bare Mo(110) surface, band of the antisymmetric Mo-O stretch of OH bonded to three Mo (one mode per cell) at the reacting site after the step H2O → OH* + H* (H2O dissociates at a bond to H), 1.1 nm² surface cell
functional: rev-vdW-DF2
remark: the product may have lower forms
average length of the stretching bonds: 2.199 Å

Si(100)-(2×1):H with one H bonded to each Si of every dimer, band of the C-H stretch of CH bonded to two C and Hf (5 modes per cell) at the reacting site after the step Si-H* + HfCp(NMe2)3 → Si-Hf(C5H5)(NMe2)2* + HNMe2, 1.2 nm² surface cell
functional: r2SCAN+rVV10
remark: not checked against measurements; the product may have lower forms
infrared band strength per cell for out-of-plane polarisation: 2.0 km/mol

HfO2/SiO2 on Si(110), O atom (bonded to 1 H at 0.98 Å and 2 Si at 1.73 to 1.86 Å; bonded to the added H; 0.8 Å into the amorphous SiO2 from the Si/SiO2 interface at the channel's lower face) at interstitial H (charge +1; 1.5 Å into the amorphous SiO2 from the Si/SiO2 interface at the channel's lower face) in a stack
functional: HSE06 ΔSCF
remark: atoms' shifts narrowly missed their lab check; one small model of the interface
change in the same atom's O 1s binding energy on introducing the defect: 3.23 eV

interstitial hydrogen near the interface between amorphous ZrO2 and the underlying amorphous Al2O3, depth of 4.2 Å in amorphous ZrO2 from interface 2, 1 O neighbor(s) in charge state +1, 2 Zr neighbor(s) in charge state -2
functional: HSE06 hybrid DFT
remark: one site in one model
total spin moment in charge state +1: 0.00 μB
nearest-neighbour distance of the H atom (H–O), q = +1: 0.967 Å
IAO charge of the H atom, charge state +1: 0.38 e

bare tetragonal SrTiO3(001), SrO-ended, ordered monolayer of the phosphonic acid C10H6F17O3P (R-PO(OH)2 → RPO3H* + H*, R = 1H,1H,2H,2H-perfluorodecyl, H* on a surface anion), 2.2 molecules per square nanometre, with 2 in the computational cell
functional: rev-vdW-DF2
remark: this kind of calculation missed its lab check; protons moved, so the layer isn't quite the equation's product; includes a rearrangement of the surface
monolayer height, measured from the uncoated surface's highest atom to the molecules' highest atom with H omitted: 11.2 Å

InGaZnO4 quenched into the amorphous state at 3 K ps⁻¹, O atom (bonded to 2 Ga and 2 Zn; 3.17 Å from the defect) at an O vacancy with one H 2.2 Å away (charge -1; as H on metal; the missing O was bonded to 2 Ga and 1 Zn; the metals nearest to the vacant site are Ga at 1.6 Å, Ga at 1.6 Å, Zn at 2.1 Å, Ga at 3.2 Å and Zn at 3.4 Å)
functional: r2SCAN meta-GGA
remark: such values missed their lab check; a learned potential made the glass; metals trap two of the electrons, and in HSE06 such forms are almost never as stable as charge +1
¹⁷O QCC (C_Q): 3.14 MHz
EFG tensor asymmetry: 0.51

substitutional As at a Si dangling-bond site back-bonded to three N atoms near the SiO2/Si3N4 interface, distance from interface 1 into the amorphous Si3N4: 6.8 Å
functional: HISS
remark: one site in one model; the same calculation in HSE06 missed its lab check
E(0/-2) − EV, with EV of amorphous Si3N4: 3.72 eV

initially bare monoclinic ZrO2(-111), then modified (O replaced by 2 Br: 5.3 per nm²), recoil ejection of ZrBr2 from the surface, kick along the outward normal to the group ZrBr2 as a whole, which has 2 Zr-O and 2 Zr-Br bonds to the surface and whose Zr lies 1.93 Å below the highest atom, 1.33 nm² cell at 0 K
functional: r2SCAN molecular dynamics
remark: not checked against measurements; it probably comes clear as an ion, and the cost of making it neutral is counted; may be off, as the trajectory didn't conserve energy well
outward kinetic energy left to the fragment of 1 Zr, 3 Br and 1 O once it has escaped (estimated after a recoil of 12.04 eV): 0.53 eV